Simulation summary

At the r2SCAN+rVV10 level, PdGeO4 (C2/m) shows a per-atom electron population of the occupied O(2p) states of 4.8 and an occupied O 2p band center relative to the valence band maximum of -3.10 eV.
According to DFT-r2SCAN, YSc₄Mg₂ (Cmmm, orthorhombic) has an ε_2 at 3 eV excluding the intraband (Drude) term of 8.8 and an ε_2 at 5 eV excluding the intraband (Drude) term of 5.4.